| compound | symmetry | system | functional | ΔE_sub [eV] |
|---|---|---|---|---|
| K4SnO4 | P-1 | Sr substituting for K (site 4 of 4), 1 in 16 | HSE | -0.70 |